Relaxed structures from a DFT study of Cl at the Σ3 (111)[1-10] symmetric tilt grain boundary in bcc W

They can include metastable forms and reference structures, such as a clean host or a free molecule. Learned potentials proposed many of the starting structures, and made any amorphous part.

A periodic cell (1 Cl and 120 W atoms), relaxed in r2SCAN with the first 20 atoms held:
121
Lattice="8.9633 0 0 4.4816 7.7624 0 0 0 28.1601" pbc="T T T"
W 0 0 0
W 4.482 0 0
W 2.241 3.881 0
W 6.722 3.881 0
W 4.482 2.587 1.243
W 8.963 2.587 1.243
W 6.722 6.469 1.243
W 11.204 6.469 1.243
W 2.241 1.294 1.998
W 6.722 1.294 1.998
W 4.482 5.175 1.998
W 8.963 5.175 1.998
W 2.241 1.294 26.162
W 6.722 1.294 26.162
W 4.482 5.175 26.162
W 8.963 5.175 26.162
W 4.482 2.587 26.917
W 8.963 2.587 26.917
W 6.722 6.469 26.917
W 11.204 6.469 26.917
W 0 -0.001 2.886
W 4.481 -0.001 2.887
W 2.241 3.881 2.885
W 6.722 3.88 2.885
W 4.481 2.586 3.848
W 8.964 2.586 3.846
W 6.723 6.468 3.848
W 11.204 6.467 3.846
W 2.241 1.291 4.724
W 6.721 1.292 4.724
W 4.483 5.172 4.724
W 8.962 5.172 4.724
W 2.241 3.88 5.633
W 6.722 3.878 5.631
W 4.48 7.759 5.631
W 8.964 7.76 5.632
W 4.479 2.585 6.559
W 8.966 2.586 6.554
W 6.723 6.467 6.555
W 11.203 6.465 6.555
W 2.243 1.29 7.46
W 6.721 1.294 7.463
W 4.481 5.172 7.461
W 8.961 5.173 7.461
W 2.242 3.879 8.388
W 6.719 3.88 8.372
W 4.482 7.76 8.378
W 8.963 7.761 8.382
W 4.475 2.582 9.299
W 8.964 2.582 9.274
W 6.723 6.466 9.286
W 11.202 6.471 9.272
W 2.236 1.289 10.174
W 6.724 1.299 10.169
W 4.487 5.175 10.17
W 8.961 5.167 10.164
W 2.256 3.88 11.129
W 6.711 3.854 11.105
W 4.487 7.75 11.12
W 8.961 7.76 11.125
W 8.914 2.549 11.996
W 6.737 6.451 12.036
W 11.211 6.487 11.961
W 4.487 2.582 12.052
W 2.291 1.173 12.782
W 6.714 1.287 12.822
W 4.57 5.172 12.803
W 8.892 5.207 12.787
Cl 10.064 2.817 14.08
W 6.746 3.85 14.08
W 11.259 4.805 14.08
W 13.338 7.634 14.08
W 9.038 7.736 14.082
W 6.713 1.288 15.338
W 2.29 1.173 15.378
W 4.569 5.173 15.357
W 8.892 5.206 15.373
W 4.487 2.582 16.108
W 6.737 6.452 16.125
W 8.913 2.55 16.165
W 11.211 6.487 16.199
W 2.256 3.88 17.032
W 4.486 7.751 17.039
W 8.961 7.761 17.035
W 6.71 3.855 17.055
W 2.235 1.29 17.986
W 6.723 1.3 17.99
W 4.486 5.175 17.99
W 8.96 5.167 17.996
W 4.474 2.582 18.862
W 8.964 2.583 18.886
W 6.722 6.466 18.874
W 11.201 6.472 18.888
W 4.48 -0.001 19.778
W 2.242 3.88 19.772
W 6.718 3.88 19.788
W 4.481 7.76 19.782
W 2.242 1.29 20.7
W 6.721 1.294 20.697
W 4.481 5.173 20.699
W 8.961 5.174 20.7
W 4.478 2.585 21.602
W 8.965 2.586 21.606
W 6.722 6.467 21.605
W 11.203 6.466 21.605
W 2.24 3.88 22.527
W 6.721 3.878 22.529
W 4.48 7.759 22.529
W 8.963 7.76 22.528
W 2.24 1.292 23.436
W 6.721 1.292 23.436
W 4.483 5.172 23.436
W 8.962 5.173 23.437
W 4.48 2.586 24.312
W 8.963 2.586 24.314
W 6.722 6.468 24.312
W 11.204 6.467 24.314
W 0 -0.001 25.274
W 4.481 0 25.274
W 2.241 3.881 25.275
W 6.722 3.88 25.275

A periodic cell (1 Cl and 119 W atoms), relaxed in r2SCAN with the first 20 atoms held:
120
Lattice="8.9633 0 0 4.4816 7.7624 0 0 0 28.1601" pbc="T T T"
W 0 0 0
W 4.482 0 0
W 2.241 3.881 0
W 6.722 3.881 0
W 4.482 2.587 1.243
W 8.963 2.587 1.243
W 6.722 6.469 1.243
W 11.204 6.469 1.243
W 2.241 1.294 1.998
W 6.722 1.294 1.998
W 4.482 5.175 1.998
W 8.963 5.175 1.998
W 2.241 1.294 26.162
W 6.722 1.294 26.162
W 4.482 5.175 26.162
W 8.963 5.175 26.162
W 4.482 2.587 26.917
W 8.963 2.587 26.917
W 6.722 6.469 26.917
W 11.204 6.469 26.917
W 0 -0.001 2.904
W 6.724 3.882 2.898
W 11.202 3.882 2.898
W 8.963 7.76 2.898
W 4.482 2.587 3.859
W 8.963 2.586 3.86
W 6.722 6.468 3.859
W 11.205 6.468 3.859
W 2.244 1.294 4.746
W 6.719 1.294 4.746
W 4.482 5.17 4.746
W 8.963 5.174 4.75
W 6.725 3.882 5.659
W 11.201 3.882 5.658
W 4.482 7.761 5.661
W 8.964 7.758 5.659
W 4.482 2.587 6.603
W 8.964 2.584 6.584
W 6.721 6.47 6.584
W 11.206 6.47 6.584
W 2.239 1.292 7.483
W 6.724 1.292 7.483
W 4.481 5.178 7.484
W 8.963 5.174 7.498
W 0 0 8.435
W 6.726 3.883 8.416
W 11.2 3.883 8.416
W 8.963 7.759 8.416
W 4.482 2.586 9.318
W 8.963 2.571 9.322
W 6.709 6.476 9.322
W 11.218 6.476 9.322
W 2.249 1.297 10.194
W 6.715 1.297 10.194
W 4.482 5.163 10.194
W 8.963 5.173 10.226
W 6.773 3.908 11.156
W 11.155 3.908 11.156
W 8.964 7.703 11.158
W 4.482 7.761 11.246
W 8.963 2.572 12.097
W 6.711 6.473 12.096
W 11.215 6.473 12.096
W 2.334 1.346 12.783
W 6.63 1.346 12.784
Cl 4.482 2.587 12.779
W 4.482 5.07 12.782
W 8.964 5.172 12.864
W 6.786 3.914 14.09
W 11.139 3.914 14.09
W 8.963 7.682 14.089
W 4.481 7.756 14.098
W 2.215 1.273 15.287
W 6.744 1.272 15.287
W 4.479 5.195 15.288
W 8.961 5.168 15.343
W 4.48 2.581 16.105
W 8.962 2.584 16.105
W 6.723 6.46 16.105
W 11.2 6.46 16.106
W 4.48 0.004 16.978
W 2.247 3.87 16.978
W 6.712 3.87 16.977
W 4.48 7.756 16.974
W 2.237 1.287 17.938
W 6.723 1.287 17.938
W 4.48 5.172 17.938
W 8.962 5.17 17.962
W 4.48 2.583 18.82
W 8.962 2.582 18.831
W 6.719 6.465 18.832
W 11.204 6.465 18.832
W 2.242 3.877 19.74
W 6.72 3.877 19.74
W 4.48 7.76 19.74
W 8.962 7.761 19.741
W 2.24 1.29 20.665
W 6.721 1.29 20.665
W 4.481 5.171 20.665
W 8.963 5.171 20.67
W 4.481 2.584 21.572
W 8.962 2.584 21.575
W 6.721 6.465 21.575
W 11.203 6.465 21.575
W 2.24 3.877 22.503
W 6.721 3.877 22.503
W 4.481 7.758 22.503
W 8.962 7.759 22.504
W 2.24 1.291 23.414
W 6.722 1.291 23.414
W 4.481 5.172 23.414
W 8.963 5.172 23.414
W 4.481 2.586 24.3
W 8.963 2.586 24.299
W 6.722 6.467 24.299
W 11.204 6.467 24.299
W -0.001 -0.001 25.261
W 4.481 -0.001 25.261
W 2.241 3.88 25.261
W 6.722 3.881 25.26

A periodic cell (1 Cl and 119 W atoms), relaxed in r2SCAN with the first 20 atoms held:
120
Lattice="8.9633 0 0 4.4816 7.7624 0 0 0 28.1601" pbc="T T T"
W 0 0 0
W 4.482 0 0
W 2.241 3.881 0
W 6.722 3.881 0
W 4.482 2.587 1.243
W 8.963 2.587 1.243
W 6.722 6.469 1.243
W 11.204 6.469 1.243
W 2.241 1.294 1.998
W 6.722 1.294 1.998
W 4.482 5.175 1.998
W 8.963 5.175 1.998
W 2.241 1.294 26.162
W 6.722 1.294 26.162
W 4.482 5.175 26.162
W 8.963 5.175 26.162
W 4.482 2.587 26.917
W 8.963 2.587 26.917
W 6.722 6.469 26.917
W 11.204 6.469 26.917
W 6.717 3.878 2.907
W 11.199 3.877 2.907
W 8.958 7.758 2.907
W 13.44 7.758 2.907
W 4.473 2.581 3.866
W 8.954 2.582 3.866
W 6.714 6.462 3.867
W 11.195 6.461 3.867
W 2.229 1.285 4.757
W 6.709 1.285 4.758
W 4.47 5.165 4.758
W 8.951 5.166 4.758
W 6.707 3.869 5.671
W 11.188 3.865 5.672
W 8.945 7.753 5.672
W 13.434 7.754 5.666
W 4.462 2.574 6.609
W 8.945 2.574 6.603
W 6.704 6.456 6.603
W 11.184 6.454 6.599
W 2.217 1.277 7.529
W 6.7 1.279 7.504
W 4.461 5.16 7.503
W 8.939 5.159 7.507
W 6.697 3.864 8.442
W 11.176 3.865 8.442
W 8.937 7.742 8.442
W 13.416 7.744 8.429
W 11.168 6.444 9.346
W 4.445 2.564 9.362
W 8.943 2.568 9.359
W 6.698 6.455 9.359
W 6.681 1.281 10.229
W 4.454 5.14 10.229
W 8.928 5.151 10.233
W 2.228 1.281 10.265
W 13.346 7.7 11.134
W 6.675 3.848 11.187
W 11.192 3.862 11.21
W 8.945 7.753 11.21
W 8.963 2.573 12.125
W 11.173 6.445 12.083
W 6.715 6.467 12.126
W 4.405 2.536 12.175
W 6.688 1.282 12.832
W 4.46 5.141 12.83
W 8.928 5.148 12.834
Cl 1.609 0.923 12.879
W 6.742 3.888 14.077
W 11.222 3.98 14.127
W 9.062 7.723 14.128
W 13.31 7.682 14.143
W 2.328 1.344 15.078
W 6.756 1.31 15.317
W 4.515 5.193 15.315
W 9.002 5.197 15.317
W 4.509 2.602 16.008
W 9.016 2.6 16.02
W 6.761 6.506 16.02
W 11.236 6.484 16.105
W 0.059 0.033 16.955
W 4.495 0.03 16.96
W 2.275 3.877 16.959
W 6.759 3.902 16.969
W 2.281 1.315 17.873
W 6.75 1.316 17.926
W 4.516 5.187 17.925
W 8.986 5.188 17.925
W 4.507 2.601 18.812
W 8.996 2.599 18.806
W 6.749 6.491 18.807
W 11.233 6.485 18.816
W 0.029 0.018 19.714
W 4.504 0.016 19.716
W 2.266 3.893 19.715
W 6.748 3.896 19.719
W 2.262 1.305 20.641
W 6.744 1.303 20.654
W 4.501 5.188 20.654
W 8.985 5.187 20.652
W 4.498 2.597 21.553
W 8.983 2.596 21.554
W 6.74 6.481 21.553
W 11.222 6.478 21.559
W 0.016 0.007 22.491
W 4.494 0.007 22.491
W 2.255 3.886 22.491
W 6.737 3.888 22.489
W 2.252 1.3 23.399
W 6.733 1.301 23.398
W 4.494 5.179 23.399
W 8.975 5.181 23.4
W 4.49 2.592 24.296
W 8.971 2.592 24.295
W 6.73 6.473 24.295
W 11.212 6.473 24.294
W 0.004 0.002 25.251
W 4.486 0.002 25.253
W 2.245 3.884 25.253
W 6.727 3.884 25.252

A periodic cell (1 Cl and 120 W atoms), relaxed in r2SCAN with the first 20 atoms held:
121
Lattice="8.9633 0 0 4.4816 7.7624 0 0 0 28.1601" pbc="T T T"
W 0 0 0
W 4.482 0 0
W 2.241 3.881 0
W 6.722 3.881 0
W 4.482 2.587 1.243
W 8.963 2.587 1.243
W 6.722 6.469 1.243
W 11.204 6.469 1.243
W 2.241 1.294 1.998
W 6.722 1.294 1.998
W 4.482 5.175 1.998
W 8.963 5.175 1.998
W 2.241 1.294 26.162
W 6.722 1.294 26.162
W 4.482 5.175 26.162
W 8.963 5.175 26.162
W 4.482 2.587 26.917
W 8.963 2.587 26.917
W 6.722 6.469 26.917
W 11.204 6.469 26.917
W 6.721 3.879 2.89
W 11.2 3.88 2.89
W 8.961 7.759 2.889
W 13.442 7.76 2.887
W 4.476 2.583 3.845
W 8.958 2.582 3.85
W 6.716 6.464 3.851
W 11.199 6.465 3.851
W 2.232 1.286 4.723
W 6.716 1.286 4.728
W 4.474 5.17 4.728
W 8.957 5.168 4.734
W 6.717 3.874 5.64
W 11.193 3.874 5.638
W 8.954 7.752 5.638
W 13.437 7.755 5.643
W 4.473 2.58 6.544
W 8.952 2.579 6.565
W 6.713 6.458 6.566
W 11.189 6.457 6.566
W 2.227 1.282 7.469
W 6.711 1.279 7.466
W 4.467 5.167 7.465
W 8.949 5.164 7.477
W 6.716 3.875 8.399
W 11.18 3.876 8.396
W 8.949 7.739 8.396
W 13.417 7.744 8.387
W 4.509 2.599 9.227
W 8.94 2.58 9.305
W 6.708 6.445 9.307
W 11.179 6.449 9.304
W 2.123 1.221 10.143
W 6.751 1.267 10.188
W 4.477 5.205 10.188
W 8.931 5.151 10.216
W 6.671 3.844 11.202
W 11.153 3.897 11.173
W 8.959 7.7 11.171
W 13.414 7.739 11.151
Cl 3.942 2.268 11.411
W 8.933 2.582 12.083
W 6.709 6.436 12.081
W 11.175 6.445 12.069
W 2.151 1.234 12.847
W 6.765 1.241 12.809
W 4.464 5.229 12.808
W 8.955 5.162 12.85
W 4.55 2.623 13.571
W 0.027 0.009 14.078
W 6.796 3.92 14.163
W 11.178 3.926 14.171
W 8.993 7.708 14.17
W 2.268 1.307 15.343
W 6.758 1.302 15.332
W 4.51 5.196 15.332
W 8.988 5.185 15.363
W 8.99 2.587 16.121
W 6.739 6.487 16.121
W 11.241 6.487 16.12
W 4.517 2.603 16.186
W 0.028 0.013 17.015
W 4.508 0.001 17.038
W 2.258 3.9 17.038
W 6.76 3.9 17.034
W 2.268 1.307 17.978
W 6.743 1.307 17.971
W 4.505 5.182 17.972
W 8.987 5.186 17.983
W 4.502 2.598 18.89
W 8.985 2.595 18.861
W 6.741 6.481 18.86
W 11.229 6.482 18.859
W 0.019 0.01 19.768
W 4.501 0.009 19.774
W 2.259 3.893 19.775
W 6.742 3.892 19.774
W 2.254 1.3 20.695
W 6.741 1.299 20.694
W 4.498 5.186 20.694
W 8.98 5.183 20.695
W 4.496 2.594 21.599
W 8.976 2.593 21.596
W 6.735 6.475 21.596
W 11.219 6.475 21.596
W 0.011 0.004 22.522
W 4.492 0.003 22.524
W 2.251 3.885 22.524
W 6.734 3.885 22.523
W 2.248 1.296 23.432
W 6.732 1.296 23.433
W 4.49 5.179 23.432
W 8.972 5.178 23.43
W 4.488 2.59 24.313
W 8.969 2.59 24.311
W 6.728 6.471 24.31
W 11.21 6.471 24.31
W 0.003 0.002 25.27
W 4.484 0.001 25.272
W 2.244 3.883 25.271
W 6.726 3.883 25.271

A periodic cell (1 Cl and 119 W atoms), relaxed in r2SCAN with the first 20 atoms held:
120
Lattice="8.9633 0 0 4.4816 7.7624 0 0 0 28.1601" pbc="T T T"
W 0 0 0
W 4.482 0 0
W 2.241 3.881 0
W 6.722 3.881 0
W 4.482 2.587 1.243
W 8.963 2.587 1.243
W 6.722 6.469 1.243
W 11.204 6.469 1.243
W 2.241 1.294 1.998
W 6.722 1.294 1.998
W 4.482 5.175 1.998
W 8.963 5.175 1.998
W 2.241 1.294 26.162
W 6.722 1.294 26.162
W 4.482 5.175 26.162
W 8.963 5.175 26.162
W 4.482 2.587 26.917
W 8.963 2.587 26.917
W 6.722 6.469 26.917
W 11.204 6.469 26.917
W 2.241 3.881 2.895
W 6.723 3.881 2.895
W 4.482 7.761 2.897
W 8.963 7.761 2.896
W 4.482 2.585 3.857
W 8.963 2.586 3.855
W 6.723 6.468 3.856
W 11.204 6.467 3.856
W 2.243 1.292 4.738
W 6.721 1.291 4.738
W 4.482 5.171 4.74
W 8.964 5.173 4.742
W 2.241 3.879 5.648
W 6.723 3.879 5.648
W 4.482 7.759 5.65
W 8.964 7.758 5.651
W 4.482 2.583 6.578
W 8.964 2.58 6.572
W 6.72 6.468 6.576
W 11.207 6.468 6.576
W 2.244 1.293 7.481
W 6.721 1.293 7.481
W 4.482 5.17 7.483
W 8.964 5.171 7.486
W 2.24 3.88 8.402
W 6.724 3.88 8.403
W 4.482 7.76 8.412
W 8.964 7.757 8.408
W 4.483 2.582 9.32
W 8.964 2.583 9.309
W 6.727 6.468 9.316
W 11.201 6.468 9.316
W 2.249 1.295 10.196
W 6.716 1.295 10.195
W 4.482 5.159 10.204
W 8.964 5.168 10.207
W 6.729 3.888 11.149
W 11.2 3.888 11.148
W 4.483 7.728 11.133
W 8.964 7.756 11.168
W 8.964 2.606 12.029
W 4.483 2.582 12.095
W 6.716 6.449 12.062
W 11.212 6.449 12.062
W 2.301 1.3 12.796
W 6.665 1.299 12.795
W 4.483 5.137 12.82
W 8.965 5.162 12.836
Cl 8.962 1.135 14.08
W 6.72 3.944 14.081
W 11.206 3.944 14.079
W 8.963 7.705 14.08
W 4.481 5.136 15.34
W 8.961 5.162 15.323
W 2.298 1.298 15.365
W 6.662 1.299 15.364
W 4.48 2.581 16.065
W 8.962 2.606 16.131
W 6.714 6.449 16.098
W 11.21 6.449 16.098
W 6.726 3.887 17.012
W 11.197 3.887 17.011
W 4.48 7.728 17.027
W 8.962 7.756 16.992
W 2.247 1.294 17.965
W 6.714 1.294 17.965
W 4.481 5.158 17.956
W 8.962 5.168 17.953
W 4.48 2.582 18.84
W 6.726 6.468 18.844
W 11.199 6.467 18.844
W 8.962 2.583 18.852
W 4.481 7.76 19.748
W 2.239 3.88 19.757
W 6.723 3.88 19.758
W 8.962 7.756 19.752
W 2.242 1.293 20.679
W 6.72 1.293 20.679
W 4.481 5.17 20.677
W 8.963 5.17 20.674
W 4.481 2.583 21.582
W 8.963 2.58 21.588
W 6.719 6.468 21.584
W 11.206 6.468 21.584
W 2.24 3.879 22.512
W 6.722 3.879 22.512
W 4.481 7.759 22.51
W 8.963 7.758 22.509
W 2.242 1.291 23.422
W 6.721 1.291 23.422
W 4.481 5.171 23.42
W 8.963 5.173 23.418
W 4.481 2.585 24.303
W 8.963 2.585 24.305
W 6.722 6.467 24.304
W 11.203 6.467 24.304
W 2.24 3.881 25.265
W 6.722 3.881 25.265
W 4.481 7.761 25.263
W 8.963 7.761 25.264

A periodic cell (1 Cl and 120 W atoms), relaxed in r2SCAN with the first 20 atoms held:
121
Lattice="8.9633 0 0 4.4816 7.7624 0 0 0 28.1601" pbc="T T T"
W 0 0 0
W 4.482 0 0
W 2.241 3.881 0
W 6.722 3.881 0
W 4.482 2.587 1.243
W 8.963 2.587 1.243
W 6.722 6.469 1.243
W 11.204 6.469 1.243
W 2.241 1.294 1.998
W 6.722 1.294 1.998
W 4.482 5.175 1.998
W 8.963 5.175 1.998
W 2.241 1.294 26.162
W 6.722 1.294 26.162
W 4.482 5.175 26.162
W 8.963 5.175 26.162
W 4.482 2.587 26.917
W 8.963 2.587 26.917
W 6.722 6.469 26.917
W 11.204 6.469 26.917
W 0.001 0 2.888
W 4.481 -0.001 2.889
W 2.241 3.88 2.887
W 6.723 3.88 2.889
W 4.482 2.586 3.85
W 8.963 2.585 3.849
W 11.204 6.467 3.846
W 6.722 6.467 3.85
W 2.241 1.291 4.73
W 6.722 1.292 4.728
W 4.482 5.172 4.727
W 8.963 5.172 4.727
W 2.241 3.877 5.636
W 6.723 3.878 5.635
W 4.483 7.76 5.636
W 8.963 7.759 5.636
W 4.483 2.586 6.563
W 8.963 2.585 6.564
W 6.723 6.465 6.563
W 11.205 6.466 6.557
W 2.241 1.291 7.468
W 6.723 1.295 7.465
W 4.485 5.17 7.462
W 8.961 5.17 7.465
W 0.003 0 8.386
W 4.477 0.001 8.384
W 2.241 3.876 8.386
W 6.723 3.88 8.392
W 4.484 2.585 9.3
W 8.966 2.583 9.3
W 6.723 6.464 9.3
W 11.202 6.467 9.258
W 2.242 1.29 10.188
W 6.724 1.287 10.18
W 4.475 5.175 10.178
W 8.967 5.171 10.18
W 4.466 0.005 11.124
W 2.245 3.864 11.132
W 6.735 3.87 11.13
W 4.495 7.761 11.132
W 11.147 6.496 11.94
W 4.488 2.576 12.047
W 8.967 2.58 12.046
W 6.731 6.462 12.046
W 2.243 1.288 12.83
W 6.71 1.326 12.82
W 4.592 5.106 12.778
W 8.925 5.161 12.821
W 0.076 0.094 14.079
W 2.193 3.765 14.08
W 6.759 3.855 14.08
Cl 11.804 6.125 14.08
W 8.985 7.744 14.08
W 2.241 1.288 15.33
W 6.708 1.326 15.34
W 8.923 5.162 15.339
W 4.591 5.106 15.383
W 4.487 2.576 16.113
W 8.966 2.58 16.114
W 6.73 6.462 16.114
W 11.146 6.496 16.22
W 0.011 -0.001 17.028
W 4.464 0.005 17.035
W 2.244 3.864 17.028
W 6.733 3.871 17.03
W 2.241 1.29 17.972
W 6.723 1.287 17.98
W 4.474 5.176 17.982
W 8.966 5.172 17.98
W 4.482 2.585 18.86
W 8.965 2.583 18.86
W 6.721 6.464 18.86
W 11.201 6.468 18.902
W 0.002 0 19.774
W 4.476 0.001 19.776
W 2.24 3.876 19.774
W 6.721 3.88 19.768
W 2.24 1.292 20.692
W 6.723 1.296 20.695
W 4.485 5.171 20.698
W 8.96 5.17 20.695
W 4.482 2.586 21.597
W 8.962 2.586 21.595
W 6.722 6.465 21.597
W 11.204 6.466 21.603
W 2.24 3.877 22.524
W 6.722 3.878 22.524
W 4.482 7.76 22.524
W 8.963 7.759 22.524
W 2.24 1.291 23.43
W 6.722 1.292 23.432
W 4.481 5.172 23.433
W 8.963 5.172 23.432
W 4.481 2.586 24.31
W 8.963 2.586 24.311
W 6.722 6.468 24.31
W 11.203 6.467 24.314
W 0.001 -0.001 25.272
W 4.481 0 25.271
W 2.241 3.88 25.272
W 6.722 3.88 25.271

A slab (1 Cl and 120 W atoms), relaxed in r2SCAN with the first 20 atoms held:
121
Lattice="8.9633 0 0 4.4816 7.7624 0 0 0 39.32" pbc="T T F"
W 2.237 1.299 18.134
W 6.719 1.299 18.134
W 4.478 5.181 18.134
W 8.96 5.181 18.134
W 4.478 2.593 18.867
W 8.96 2.593 18.867
W 6.719 6.474 18.867
W 11.2 6.474 18.867
W 4.478 0.006 20.116
W 8.959 0.006 20.116
W 6.719 3.887 20.116
W 11.2 3.887 20.116
W 4.478 2.593 21.348
W 8.96 2.593 21.348
W 6.719 6.474 21.348
W 11.2 6.474 21.348
W 2.237 1.299 22.105
W 6.719 1.299 22.105
W 4.478 5.181 22.105
W 8.96 5.181 22.105
W 2.239 3.878 6.488
W 6.72 3.878 6.488
W 4.48 7.76 6.488
W 8.961 7.759 6.488
W 2.239 1.293 7.21
W 6.72 1.292 7.21
W 4.479 5.174 7.21
W 8.961 5.174 7.21
W 4.479 2.586 7.911
W 8.961 2.586 7.911
W 6.72 6.467 7.911
W 11.202 6.467 7.911
W 4.479 0 8.976
W 8.961 0 8.976
W 6.72 3.881 8.976
W 11.201 3.881 8.976
W 2.238 1.295 9.851
W 6.72 1.295 9.851
W 4.479 5.176 9.851
W 8.96 5.176 9.851
W 4.479 2.59 10.795
W 8.96 2.59 10.795
W 6.72 6.472 10.795
W 11.201 6.472 10.795
W 4.479 0.004 11.71
W 8.96 0.004 11.71
W 6.719 3.885 11.71
W 11.201 3.885 11.71
W 2.238 1.296 12.637
W 6.72 1.296 12.637
W 4.479 5.178 12.637
W 8.96 5.178 12.637
W 4.479 2.591 13.528
W 8.96 2.591 13.528
W 6.719 6.472 13.528
W 11.201 6.472 13.528
W 4.478 0.004 14.459
W 8.96 0.003 14.459
W 6.719 3.885 14.459
W 11.201 3.885 14.459
W 2.237 1.298 15.364
W 6.719 1.298 15.364
W 4.478 5.179 15.364
W 8.96 5.179 15.364
W 4.478 2.592 16.259
W 8.96 2.592 16.259
W 6.719 6.473 16.259
W 11.201 6.473 16.259
W 4.478 0.005 17.217
W 8.96 0.005 17.218
W 6.719 3.887 17.217
W 11.201 3.887 17.218
W 4.478 0.006 23.006
W 8.959 0.005 23.006
W 6.719 3.887 23.007
W 11.201 3.888 23.006
W 4.479 2.593 23.97
W 8.959 2.593 23.97
W 6.719 6.474 23.97
W 11.2 6.474 23.971
W 2.237 1.3 24.845
W 4.478 5.18 24.85
W 8.96 5.18 24.85
W 6.719 1.299 24.85
W 4.475 0.006 25.767
W 8.962 0.006 25.767
W 6.719 3.886 25.767
W 11.2 3.882 25.767
W 4.477 2.592 26.68
W 8.96 2.592 26.68
W 6.719 6.475 26.68
W 11.2 6.474 26.674
W 2.237 1.3 27.61
W 6.719 1.301 27.597
W 4.478 5.181 27.597
W 8.959 5.181 27.597
W 4.485 0.001 28.517
W 8.952 0.002 28.517
W 6.719 3.887 28.527
W 11.2 3.896 28.517
W 4.475 2.592 29.453
W 8.962 2.592 29.453
W 6.719 6.477 29.452
W 11.2 6.475 29.45
W 2.237 1.298 30.28
W 6.719 1.303 30.337
W 4.481 5.177 30.337
W 8.956 5.177 30.337
W 0.017 0.017 31.355
W 4.456 0.017 31.356
W 2.237 3.862 31.357
W 6.718 3.885 31.371
W 4.458 2.581 32.099
W 8.979 2.581 32.099
W 6.718 6.497 32.098
W 11.2 6.473 32.079
W 6.718 1.294 32.823
W 4.475 5.182 32.824
W 8.962 5.182 32.824
W 2.237 1.299 32.976
Cl 2.239 1.308 35.258

A slab (1 Cl and 120 W atoms), relaxed in r2SCAN with the first 20 atoms held:
121
Lattice="8.9633 0 0 4.4816 7.7624 0 0 0 39.32" pbc="T T F"
W 2.237 1.299 18.134
W 6.719 1.299 18.134
W 4.478 5.181 18.134
W 8.96 5.181 18.134
W 4.478 2.593 18.867
W 8.96 2.593 18.867
W 6.719 6.474 18.867
W 11.2 6.474 18.867
W 4.478 0.006 20.116
W 8.959 0.006 20.116
W 6.719 3.887 20.116
W 11.2 3.887 20.116
W 4.478 2.593 21.348
W 8.96 2.593 21.348
W 6.719 6.474 21.348
W 11.2 6.474 21.348
W 2.237 1.299 22.105
W 6.719 1.299 22.105
W 4.478 5.181 22.105
W 8.96 5.181 22.105
W 8.959 -0.001 6.489
W 6.718 3.88 6.489
W 11.2 3.88 6.489
W 8.959 7.762 6.489
W 2.237 1.295 7.211
W 6.718 1.294 7.211
W 4.478 5.176 7.211
W 8.959 5.176 7.211
W 4.478 2.588 7.912
W 8.959 2.588 7.912
W 6.718 6.469 7.912
W 11.2 6.469 7.912
W 4.478 0.002 8.976
W 8.959 0.002 8.976
W 6.719 3.883 8.976
W 11.2 3.883 8.976
W 2.237 1.296 9.852
W 6.718 1.296 9.852
W 4.478 5.177 9.852
W 8.959 5.177 9.852
W 4.478 2.592 10.795
W 8.959 2.592 10.795
W 6.719 6.473 10.795
W 11.2 6.473 10.795
W 4.478 0.005 11.711
W 8.959 0.005 11.711
W 6.719 3.886 11.711
W 11.2 3.886 11.71
W 2.237 1.297 12.637
W 6.719 1.297 12.637
W 4.478 5.178 12.637
W 8.959 5.178 12.637
W 4.478 2.592 13.528
W 8.96 2.592 13.528
W 6.719 6.473 13.528
W 11.2 6.473 13.528
W 4.478 0.004 14.46
W 8.959 0.004 14.46
W 6.719 3.885 14.459
W 11.2 3.885 14.46
W 2.237 1.298 15.364
W 6.719 1.298 15.364
W 4.478 5.18 15.364
W 8.96 5.18 15.364
W 4.478 2.592 16.259
W 8.96 2.592 16.259
W 6.719 6.474 16.259
W 11.2 6.474 16.259
W 4.478 0.006 17.217
W 8.96 0.005 17.217
W 6.719 3.887 17.216
W 11.201 3.886 17.217
W 4.478 0.005 23.009
W 8.96 0.006 23.009
W 6.719 3.887 23.011
W 11.2 3.886 23.009
W 4.478 2.592 23.97
W 8.96 2.592 23.97
W 6.719 6.473 23.97
W 11.2 6.474 23.968
W 2.237 1.298 24.851
W 6.719 1.296 24.854
W 4.476 5.18 24.853
W 8.961 5.18 24.855
W 4.478 0.004 25.765
W 8.959 0.003 25.765
W 6.718 3.885 25.765
W 11.201 3.885 25.766
W 4.479 2.593 26.681
W 8.959 2.591 26.681
W 6.718 6.471 26.681
W 11.202 6.471 26.69
W 2.238 1.298 27.599
W 6.718 1.302 27.597
W 4.481 5.178 27.603
W 8.956 5.179 27.597
W 4.478 0.005 28.523
W 8.959 0.005 28.522
W 6.722 3.884 28.527
W 11.199 3.885 28.522
W 4.482 2.595 29.45
W 8.958 2.593 29.444
W 6.718 6.467 29.449
W 11.196 6.475 29.43
W 2.245 1.291 30.34
W 6.715 1.281 30.349
W 4.466 5.184 30.346
W 8.971 5.188 30.349
W 11.201 3.89 31.331
W 13.435 7.761 31.328
W 6.728 3.878 31.375
W 8.974 7.755 31.373
W 4.469 2.604 32.095
W 8.98 2.576 32.086
W 6.7 6.471 32.095
W 11.206 6.467 32.165
W 2.242 1.293 32.828
W 6.718 1.37 32.845
W 8.892 5.138 32.844
W 4.509 5.158 32.889
Cl 11.873 6.094 34.57
